Calculated properties

* restructured amorphous SiO2 bearing OH groups, of which 4.1 per nm² have been replaced with chlorine, A = 1.45 nm² per surface cell: r2SCAN+rVV10 (remark: a rebuilt layer, which a real surface needn't reach; one patch of a glass that a learned potential made) shift of the vacuum level from the unmodified surface, relative to the potential deep in the slab 0.65 eV
* a rearranged form of bare β-Ga2O3(010), after adsorbing 14.6 H per nm², 1.37 nm² cell: HSE06//r2SCAN+rVV10 (remark: a rebuilt layer, which a real surface needn't reach) shift of the vacuum level from the unmodified surface, relative to the potential deep in the slab -1.94 eV
* fluorine-modified β-Si3N4(10-10), obtained from the clean surface by replacing 3.0 N/nm² with 3 F apiece, A = 1.32 nm² per surface cell: RPBE//r2SCAN+rVV10 (remark: a rebuilt layer, which a real surface needn't reach) shift of the vacuum level from the unmodified surface, relative to the potential deep in the slab 0.78 eV
* initially bare monoclinic HfO2(-111), after adsorbing 3.1 HCl per nm², 1.31 nm² cell: rev-vdW-DF2//r2SCAN+rVV10 (remark: a rebuilt layer, which a real surface needn't reach) shift of the vacuum level from the unmodified surface, relative to the potential deep in the slab 0.67 eV
* amorphous InGaZnO4 with 1.7 HF nm⁻² adsorbed on the clean surface, A = 1.16 nm² per surface cell: r2SCAN+rVV10 (remark: a rebuilt layer, which a real surface needn't reach; one patch of a glass that a learned potential made) shift of the vacuum level from the unmodified surface, relative to the potential deep in the slab -0.52 eV
* initially bare Si(100), with buckled dimers (p(2×2)), after adsorbing 5.1 H per nm², 1.18 nm² cell: r2SCAN+rVV10 (remark: this method missed its lab check on level shifts) shift of the vacuum level from the unmodified surface, relative to the potential deep in the slab -0.31 eV
* (0001)-oriented α-Al2O3 with 10.2 HBr/nm² adsorbed on a previously adsorbate-free surface, A = 1.37 nm² per surface cell: r2SCAN+rVV10 (remark: a rebuilt layer, which a real surface needn't reach) shift of the vacuum level from the unmodified surface, relative to the potential deep in the slab 2.71 eV
* AlN(10-10), with one NH2 on each top Al and one H on each top N, after adsorbing 4.3 HF per nm², A = 0.93 nm² per surface cell: HSE06//r2SCAN+rVV10 shift of the vacuum level from the unmodified surface, relative to the potential deep in the slab -0.30 eV
* initially bare Ge(100), with buckled dimers (p(2×2)), after adsorbing 6.3 F per nm², 1.28 nm² cell: r2SCAN+rVV10 (remark: this method missed its lab check on level shifts) shift of the vacuum level from the unmodified surface, relative to the potential deep in the slab 2.20 eV
* initially bare Si0.5Ge0.5(100), with buckled dimers (p(2×2)), after adsorbing 1.6 F per nm², A = 1.23 nm² per surface cell: r2SCAN+rVV10 (remark: one random arrangement of the alloy; this method missed its lab check on level shifts) shift of the vacuum level from the unmodified surface, relative to the potential deep in the slab 0.35 eV
* initially bare bixbyite In2O3(111), after adsorbing 0.6 HBr per nm², 1.78 nm² cell: HSE06//r2SCAN+rVV10 shift of the vacuum level from the unmodified surface, relative to the potential deep in the slab -0.01 eV
* initially bare monoclinic ZrO2(-111), after replacing 10.5 O per nm² by 2 F each, 1.33 nm² cell: RPBE//r2SCAN+rVV10 (remark: a rebuilt layer, which a real surface needn't reach) shift of the vacuum level from the unmodified surface, relative to the potential deep in the slab 1.93 eV
* hydroxylated anatase TiO2(001) with a terminal OH coverage of 4.7 per nm², in which 0.8 OH per nm² have been replaced by Br, A = 1.28 nm² per surface cell: RPBE//r2SCAN+rVV10 (remark: a rebuilt layer, which a real surface needn't reach) shift of the vacuum level from the unmodified surface, relative to the potential deep in the slab 0.32 eV
* hydroxylated wurtzite ZnO(0001) (5.6 bridging OH nm⁻²) after Cl substitution of 5.5 OH nm⁻², A = 1.08 nm² per surface cell: r2SCAN+rVV10 (remark: the polar slab has an unscreened field) shift of the vacuum level from the unmodified surface, relative to the potential deep in the slab 3.11 eV